First-principles data

- Ba3SrSn2RuO10 in Cmmm: r²SCAN shear modulus μ 78 GPa, E-modulus 197 GPa
- Ru6 Sc1 Si2 Ti3(132) in Immm, no. 71: r²SCAN specific surface energy 2.46 J/m²
- ThSnSe3 in Cmcm: HSE06 calculated band gap 0.84 eV
- Al3 La1 Rh2 in Cmcm, no. 63: r²SCAN net magnetization 0.00 μB/atom